Calculated properties

We ran PET-OMat-S (machine-learned potential) on monoclinic BaPb2Br5Cl (Cm) and found that its lowest zone-center optical phonon frequency (negative if imaginary) is 21.07 1/cm.
When cubic LiTaRuSi (F-43m) is calculated with rMS-RPBEl, the V/N is 13.6 Å3/atom.
When monoclinic ordered Cs0.5Rb0.5BiS2 (C2) (+3.6% shear strain between [100] and [010]) is calculated with r2SCAN, the E(ε) − E(0) is 1.017 meV atom⁻¹ and the shear stress is 0.250 GPa.
We ran HSE06+D3(BJ) on trigonal Zr3SSe5 (P3m1) (+2% biaxial strain in the (0001) plane) and found that its V/N is 24.1 Å3/atom.
We ran PBEsol on BaLaMg2 (P4/mmm) and found that its C13 is 21.84 GPa, its C33 is 31.39 GPa, its C44 is 28.08 GPa, its νH is 0.259, its longitudinal acoustic velocity (polycrystalline average) is 3.385 km s⁻¹ and its isotropic aggregate VS is 1.930 km s⁻¹.
We ran PET-MAD-S 1.6 (machine-learned potential) on Ba8CuAu3 (C2/m) and found that its bulk elastic modulus is 21 GPa.
We ran HSE06 on NiAs-type magnesium selenide (P63/mmc) (+1.5% biaxial strain in the (0001) plane, other dimensions held) and found that its calculated lowest direct bandgap is 3.206 eV, its E(ε) − E(0) is 4.731 meV atom⁻¹ and its average of the two in-plane principal stresses (tension taken as positive) is 2.343 GPa. Experiment gives unstrained MgSe (zinc blende, F-43m) a band gap of 4.05 eV (300 K).
When trigonal NaLi2YP2 (P-3m1) is calculated with r2SCAN, the calculated VBM–CBM gap is 0.81 eV.
When hexagonal titanium nitride (P-62m) is calculated with HSE06, the lowest zone-center optical phonon frequency (negative if imaginary) is 177.7 1/cm.
We ran MS-PBEl on Heusler ScCu2In (Fm-3m) (-2% biaxial strain in the (001) plane) and found that its mean density of states in a window of roughly ±0.2 eV centred on EF is 0.353 states/eV per atom, its mean magnitude of the group velocity on the Fermi surface is 6.192 10⁵ m/s, its E(ε) − E(0) is 6.638 meV atom⁻¹ and its average of the two in-plane principal stresses (tension taken as positive) is -2.493 GPa.
We ran HISS+SOC on tetragonal MgAu2Al (P4/mmm) and found that its calculated VBM–CBM gap is 0.00 eV.
When Ta3Nb5Au2 (Amm2) (at 2 GPa) is calculated with r2SCAN (remark: without LO-TO splitting), the ω_max(Γ) is 225 1/cm.
We ran PBEsol on tetragonal Ni2AuIn (P4/mmm) and found that its C33 is 208.1 GPa, its C44 is 98.51 GPa, its νH is 0.326, its longitudinal acoustic velocity (polycrystalline average) is 4.537 km s⁻¹, its isotropic aggregate VS is 2.304 km s⁻¹ and its Debye temperature from elastic wave velocities is 317.9 K.
We ran SevenNet-l3i5 (machine-learned potential) on rhombohedral Zr3Ti3AgIn (R3) and found that its modulus of rigidity (Hill average) is 24.33 GPa, its Hill Young's modulus EH is 67.40 GPa, its maximum zone-centre vibrational frequency of the computational cell is 176.0 1/cm, its formation energy referenced to the Pm-3 phases of Zr6AgIn and Ti6AgIn is 18.07 meV atom⁻¹, its νH is 0.385 and its longitudinal acoustic velocity (polycrystalline average) is 4.421 km s⁻¹.
We ran rev-vdW-DF2 on CaHgI2 (R-3m) and found that its lowest zone-center optical phonon frequency (negative if imaginary) is 17.40 1/cm.
When TiGe3O8 (C222) is calculated with PBE0 (remark: doubtful: it includes the strain energy of another functional's geometry), the formation energy referenced to the I41/amd phases of TiO2 and GeO2 is 17.28 meV atom⁻¹.